Calculated properties

| formula | space group | case | theory | remark | result |
|---|---|---|---|---|---|
| pseudomorphic Ag on Ir(111) | - | 3 monolayers | r2SCAN+rVV10 | - | work function Φ 4.79 eV; nearest-neighbour distance between first-layer atoms and substrate Ir atoms 2.87 Å; average Bader charge of the first-layer atoms 0.07 e; magnitude of the topmost atomic layer's Hirshfeld magnetic moment per atom (spin only) 0.00 μ_B; top-layer d-band centroid relative to the Fermi energy -4.58 eV |
| non-crystalline In–Ga–Zn oxide with [In]:[Ga]:[Zn] = 10:1:1 | - | Ga atom (bonded to 4 O; 3.64 Å from the defect) at an O vacancy holding one H (charge -1; as H on metal; the missing O was bonded to 3 In; nearest metals In at 2.1 Å, In at 2.1 Å, In at 3.1 Å, In at 3.6 Å and Ga at 3.7 Å) | LAK on r2SCAN geometries | such values missed their lab check; a learned potential made the glass; it may ionize in a larger cell; metals trap two of the electrons, and in HSE06 such forms are almost never as stable as charge +1; includes a lasting rearrangement of the glass; the sign means little, as η is near 1 | C_Q(⁷¹Ga) -5.6 MHz |
| In-doped rutile TiO₂ with 1 In replacing Ti and 1 interstitial H per 8 formula units | - | lowest-energy config. found, stress = 0, SG P1, ideal rutile axes, a ≤ b | r2SCAN+rVV10 | not checked against measurements; from finite fields, so perhaps 2-3% low | optical dielectric constant ε_opt (E ∥ a) 5.68; high-frequency relative permittivity ε_∞ in the b direction 5.70; optical permittivity ε_∞ along c 6.50 |
| gas-phase electron-impact dissociative ionization SnF₃I + e⁻ → F⁺ + SnF₂I + 2e⁻ | - | - | PBE0-D3(BJ)//ωB97X-D3(BJ) | not checked against measurements | thermochemical onset at 0 K 21.78 eV |
| amorphous HfO2 with 6.7 F per nm² | - | full inhibitor layer of aniline (bound by aniline → aniline*), 1.19 nm² cell, 3.3 molecules per nm² | HSE06-D3(BJ)//r2SCAN+rVV10 | r2SCAN+rVV10 missed its lab check on layers' densities and losses; one patch of a glass that a learned potential made; the slab has a lower form | reaction energy per molecule, averaged over the layer -1.50 eV; reaction energy for reinstating the most weakly bound molecule in the layer -1.13 eV |
| non-crystalline In–Ga–Zn oxide with [In]:[Ga]:[Zn] = 1:3:6 | - | O atom (neighbours Zn at 1.91 Å (which has 3 O), Ga at 1.93 Å (4 O), Zn at 1.99 Å (4 O), Zn at 2.17 Å (4 O); 2.67 Å from the defect) at an O vacancy (charge 0; the missing O was bonded to 1 Ga and 3 Zn; nearest metals Zn at 1.5 Å, Ga at 1.5 Å, Zn at 2.0 Å, Zn at 2.3 Å and Zn at 3.4 Å) | LAK on r2SCAN geometries | such values missed their lab check; a learned potential made the glass | ¹⁷O C_Q 3.53 MHz; η (EFG) 0.41 |
| gaseous FeBr⁺ | - | quintet, cation of: iron monobromide | ωB97X-D3(BJ) | - | charge on the Fe atom from Hirshfeld population analysis (HPA) 0.95 e; charge on the Br atom from Hirshfeld population analysis (HPA) 0.05 e; Hirshfeld atomic spin population of iron 3.69; Hirshfeld atomic spin population of bromine 0.31 |
| Co(cyclo[CCHCHCHCH])(CO)2 adsorbed on Co/Si-terminated CoSi2(110) | - | - | RPBE//rev-vdW-DF2 | the same calculation in rev-vdW-DF2 missed its lab check | energy of formation from Co(s), CH₄(g), H₂O(g) and H₂(g) 9.97 eV |
| free-standing α-Ga₂O₃(10-10) thin film (corundum, R-3c, 6 cation layers) | - | bare slab, Miller indices for a 5.0 × 5.0 × 13.4 Å cell | r2SCAN+rVV10 | not checked against measurements; the k-mesh can miss a band edge | VBM depth below the mean vacuum level of the two faces 7.31 eV; electron affinity referenced to the mean vacuum level of the two surfaces 4.66 eV; calculated band gap E_g (counting any surface states) 2.6 eV |
| SiCl₂I₂/TaSi₂(10-12) (Si-terminated) | - | - | rev-vdW-DF2 | this method missed its lab check on binding energies | harmonic-oscillator adsorption free energy at 10 Pa, 200 °C 0.73 eV; harmonic-oscillator adsorption free energy at 10 Pa, 300 °C 0.99 eV; harmonic-oscillator adsorption free energy at 10 Pa, 400 °C 1.25 eV |
| gas-phase reaction Be(NEtMe)2 → Be(NEtMe) + NEtMe | - | - | ωB97M-V//PBE0-D3(BJ) | not checked against measurements | bond dissociation enthalpy at 298 K 442.3 kJ/mol; ΔG_rxn at 298 K and 1 bar 385 kJ/mol; ΔG_rxn at 500 K and 1 bar 344 kJ/mol; ΔG_rxn at 700 K and 1 bar 303 kJ/mol |
| H in place of O in the a-HfO₂ stack between Ti₃AlC(001) electrodes | - | 1.8 Å from the outermost electrode layer at interface 1, site with 1 Al + 2 Hf nearest neighbours, areal density 7.2×10¹³ cm⁻² | HSE | one site in one model; run without spin; not checked against measurements | formation energy with the electron reservoir at the electrode Fermi level and H₂ and O₂ molecules as the atomic reservoirs 5.17 eV |
| free-standing 2H-WSe₂ ML with Cr at one W site and an H atom adsorbed beside it | - | - | r2SCAN+rVV10 + spin-orbit coupling | the same atoms are lower as another defect; such values missed their lab check | E(-/2-) - E_VBM 2.03 eV; E_CBM - E(-/2-) -0.61 eV; Fermi-level position of the -1/-2 charge-state transition, with the vacuum level as zero -3.06 eV |
| Mo(CH₂CHCH₂)₃(CH₂CHCH)* → Mo(CH₂CHCH₂)₃* + CH₂CHCH* on Mo(110) | - | - | harmonic transition-state theory on optB88-vdW//rev-vdW-DF2 | the same calculation in rev-vdW-DF2 missed its lab check on barriers; the barrier may be far too high, as the path may not begin at the reactant's lowest pose; only an estimate, as no saddle converged | log10 of the forward rate coefficient in s⁻¹ at 200 °C -0.7; log10 of the forward rate coefficient in s⁻¹ at 300 °C 2.1; log10 of the forward rate coefficient in s⁻¹ at 400 °C 4.0; log10 of the backward rate constant in site⁻¹ s⁻¹ at 300 °C and unit coverages -2.0 |
| orthorhombic PtSi | No. 62 | Ge at the Pt position | RPBE | not checked against measurements; the crystal distorts easily, so it may depend on the cell | ΔE_f relative to the most stable Ge site (Pt-rich limit set by E_f = 0 for a native defect) 2.29 eV; ΔE_f relative to the most stable Ge site (Si-rich limit set by E_f = 0 for a native defect) 1.14 eV; ΔE_f relative to the most stable Ge site (midpoint chemical potentials) 1.72 eV |
| InP (F-43m) at a substitutional Cd doping level of 3.1×10²⁰ cm⁻³ (In-site dopant fraction x = 1.56%) | - | periodic doping, neutral charge state, lattice vectors held at pristine r2SCAN+rVV10 values, SOC off | LAK on r2SCAN geometries | the same calculation in HSE06 missed its lab check | calculated E_g(doped) − E_g(undoped), taken between host-like band edges -0.029 eV |